Computed values

HfVTc in Imma by PBEsol+DMFT at 600 K with a fixed double counting, paramagnetic → energy gap from paramagnetic DMFT 0.0 eV, DFT+DMFT mass enhancement factor 1.10, DMFT electronic specific heat coefficient per formula unit 4.7 mJ/(mol K²), largest DMFT instantaneous local moment m_inst along the spin quantisation axis 1.86 μB, largest PM-state long-lived site magnetic moment along one axis calculated with DMFT 0.10 μB
Y3ZnIn2 in P4/mmm by PBEsol → cell volume per atom 24.2 Å³ per atom
Cd₄TeSeS₂ in I4̄ by r²SCAN+rVV10 → first-step O₂ uptake by mass 17.8 %
Fe₃Pd₄Cu in P4/mmm by r2SCAN → maximum local moment m_max 3.44 μB, saturation magnetization 1.18 T, unsigned degree of spin polarisation at E_F 50 %, energy of the lowest non-ferromagnetic order relative to the ferromagnetic state 49.2 meV per magnetic atom